DFT results

| Compound | Space group | Case | Functional | Calculated largest energy gap near the Fermi level [eV] | Calculated HOMO-LUMO gap [eV] | Total spin magnetic moment of the cell [Bohr magnetons] | Largest local spin magnetic moment μ_spin [Bohr magnetons] |
|---|---|---|---|---|---|---|---|
| Se3S | P31, trigonal | I substituting for S (I_{S}), substituted fraction x = 1/9 | HSE06@PBE | 0.999 | 0.999 | 1 | 0.257 |